First-principles data

r2SCAN, harmonic gives Ca4SiO6 [R-3c] (element: Ca) an RMS displacement of Ca along one axis at 298 K (r2SCAN) of 0.075 angstrom.